DFT results

cubic perovskite rubidium cadmium fluoride by evGW0@r²SCAN => calculated lowest direct bandgap 8.574 eV, median photon energy of the optical transitions 18.56 eV
Hf₅Te₄ in I4/m, tetragonal, under +3% shear between [001] and [100] by PET-OMAD-S (machine-learned potential) => strain-induced change in total energy 3.681 meV per atom, shear stress 1.677 GPa